## H diffusion along the Σ7(321)[-111] STGB in fcc Rh
r2SCAN results
remark: this method missed its lab check
diffusion activation energy along [-111], including any defect formation: 0.14 eV
diffusion activation energy along [1-45], including any defect formation: 0.25 eV
activation energy in the easiest direction minus the bulk value: -0.24 eV
segregation-corrected activation energy difference, Q_gb + E_seg − Q_bulk (easiest direction): -0.50 eV

## the gas-phase ligand exchange In(CH3)3 + BCl3 → In(CH3)2Cl + BCl2CH3
transition-state theory with Eckart tunneling on ωB97M-V//ωB97X-D3(BJ) results
remark: not checked against measurements
log10 of the per-collision reaction probability at 100 °C in the high-pressure limit: -8.5
log10 of the per-collision reaction probability at 200 °C in the high-pressure limit: -7.9
log10 of the per-collision reaction probability at 300 °C in the high-pressure limit: -7.5
log10 of the per-collision reaction probability at 400 °C in the high-pressure limit: -7.2

## cubic LiPtGa2 (Fm-3m, #225)
r2SCAN + Boltzmann transport results
remark: this method missed its lab check
phonon-limited electrical resistivity at 295 K: 10.6 micro-ohm cm
phonon-limited electrical resistivity at 373 K: 13.6 micro-ohm cm
phonon-limited electrical resistivity at 673 K: 25.0 micro-ohm cm

## a-In–Ga–Zn–O with cation ratio In:Ga:Zn = 2:1:1, Ga atom (neighbours O at 1.86 and 1.88 Å; H at 1.78 Å; nearest metal Zn at 2.97 Å; 1.78 Å from the defect) with the most spin in its sphere at an O vacancy holding one H (charge 0; as H on metal; the missing O was bonded to 1 In, 1 Ga and 1 Zn; nearest metals Zn at 2.0 Å, Ga at 2.2 Å, In at 2.2 Å, Ga at 3.0 Å and Zn at 3.5 Å)
r2SCAN results
remark: not checked against measurements; a learned potential made the glass; the structure isn't a minimum in HSE06; it may ionize in a larger cell; this method's Ga and In couplings were 30 to 70% too small in two measured radicals; the isotropic part lacks core polarization; this form is never the stable one in HSE06
isotropic component of the ⁶⁹Ga hyperfine coupling tensor: 2781 MHz
principal hyperfine parameter A_ii(⁶⁹Ga), smallest by absolute value: 2711 MHz
intermediate-magnitude principal value of the ⁶⁹Ga hyperfine tensor: 2714 MHz
gallium-69 principal hyperfine parameter A of largest magnitude: 2920 MHz

## homogeneous gas-phase protolytic reaction between InF3 and CH3OH producing In(CH3O)F2 and HF
collision-limit rate theory on PBE0-D3(BJ)//ωB97X-D3(BJ) results
remark: the same calculation in ωB97M-V missed its lab check on rates; no saddle was found, and the real rate may be far lower
log10 of an upper limit on the rate constant (cm³ molecule⁻¹ s⁻¹) at 100 °C in the high-pressure limit: -12.5
log10 of an upper limit on the rate constant (cm³ molecule⁻¹ s⁻¹) at 200 °C in the high-pressure limit: -11.8
log10 of an upper limit on the rate constant (cm³ molecule⁻¹ s⁻¹) at 300 °C in the high-pressure limit: -11.4
log10 of an upper limit on the rate constant (cm³ molecule⁻¹ s⁻¹) at 400 °C in the high-pressure limit: -11.1

## an isolated pair of neutral V and Ge atoms, lowest electronic state found, head-on collision, by centre-of-mass energy
scalar-relativistic LDA results
remark: not checked against measurements
turning-point distance for a collision energy of 1000 eV: 0.531 Å
turning-point distance for a collision energy of 3000 eV: 0.3733 Å

## RhSi (P213), free-standing 1.16 nm diameter [110] nanowire, 54 atoms per repeat, as Rh27Si27
r2SCAN results
mean bond-length relaxation (d_relaxed − d_ideal)/d_ideal from the ideal cut: -1.4 %
largest center-to-center distance between atoms across the nanowire: 10.7 Å

## Mn-doped Σ5 (210)[001] symmetric tilt grain boundary of bcc Mo, one Mo atom replaced by solute per 0.89 nm² of GB, 0.3 Å from the boundary plane
r2SCAN results
remark: this method missed its lab check
segregation energy ΔE_seg from a bulk Mo substitutional site (negative if bound): -0.41 eV

## hafnon (hafnium orthosilicate), vacancy on the O sublattice, charge +1, spin 1/2, about Cs symmetry, nucleus: Hf with 8 O at 2.09 to 2.27 Å, 3.65 Å from the atom with the most spin
DD-PBE0 on HSE06 geometries results
remark: this charge is never the stable one; the isotropic part lacks core polarization
A_iso(¹⁷⁷Hf): 23.3 MHz
b(¹⁷⁷Hf) in A∥ = a + 2b: 1.95 MHz

## isolated neutral Ti–W atom pair, pair energy minus the sum of the isolated-atom energies, lowest state found
scalar-relativistic ωB97M-V results
remark: not checked against measurements; lacks spin-orbit coupling, which matters here
interatomic potential at 1 Å: 125.9 eV
interatomic potential at 1.1 Å: 74.86 eV
interatomic potential at 1.2 Å: 43.87 eV
interatomic potential at 1.3 Å: 24.80 eV
interatomic potential at 1.4 Å: 13.27 eV
interatomic potential at 1.5 Å: 6.486 eV

## amorphous InGaZnO4 of low density (4.75 g/cm³), O atom (bonded to 1 Ga and 2 Zn at 1.81 to 1.92 Å) (the lower in coupling of 2 such), defect-free, quenched sample 4
HSE06 on r2SCAN geometries results
remark: such values missed their lab check; a learned potential made the glass
¹⁷O quadrupole coupling constant (C_Q): 4.04 MHz

## Al-substituting Si at the [001] symmetric tilt Σ5 (310) grain boundary in CsCl-type RuAl, one Al atom replaced by solute per 0.84 nm² of GB, 2.5 Å from the boundary plane
r2SCAN results
remark: not checked against measurements
energy change on moving the solute from a substitutional site in bulk RuAl to the segregation site: -0.28 eV

## cubic carbon (C) (Fd-3m, #227), under uniaxial compression along [111], all other stress components relaxed
r2SCAN results
remark: not checked against measurements
ideal compressive strength (first maximum of the true stress): 549.2 GPa
engineering compression strain ε_peak corresponding to the peak stress: 27.2 %
ideal strength to Young's modulus ratio: 0.445

## a-In–Ga–Zn–O with cation ratio In:Ga:Zn = 2:1:2, O atom (bonded to 1 Ga and 3 Zn; 2.94 Å from the defect) at interstitial H (charge -1; as H on metal; nearest metals Zn at 1.5 Å, Zn at 1.9 Å, Zn at 2.3 Å, In at 2.7 Å and Zn at 3.3 Å)
LAK on r2SCAN geometries results
remark: such values missed their lab check; a learned potential made the glass; usually not the lowest form at this charge; includes a lasting rearrangement of the glass
¹⁷O quadrupole coupling constant (C_Q): -2.66 MHz

## pristine Cu(111), reaction [C5H9O2]* + HfCp(NMe2)3 → NMe2* + [C5H9O2]Hf(C5H5)(NMe2)2* (HfCp(NMe2)3 = (cyclopentadienyl)tris(dimethylamido)hafnium) at a full inhibitor layer of pivalic acid (bound by tBuCOOH → C5H9O2* + ½ H2; 3.4 per nm²), less one molecule per cell,, 1.48 nm² supercell
r2SCAN+rVV10 results
partial charge of the reacting Cu atom at the transition state from Bader analysis: 0.22 e
partial charge of the reacting O atom at the transition state from Bader analysis: -1.31 e
partial charge of the reacting Hf atom at the transition state from Bader analysis: 2.40 e
partial charge of the reacting N atom at the transition state from Bader analysis: -1.08 e

## gas-phase reaction BMe2(CF3) → BMe2 + CF3
a collision-limit estimate on CCSD(T)//PBE0-D3(BJ) results
remark: not checked against measurements
log10 of the upper limit to the high-pressure-limit rate constant (s⁻¹) at 200 °C: -29.8
log10 of the upper limit to the high-pressure-limit rate constant (s⁻¹) at 300 °C: -21.3
log10 of the upper limit to the high-pressure-limit rate constant (s⁻¹) at 400 °C: -15.3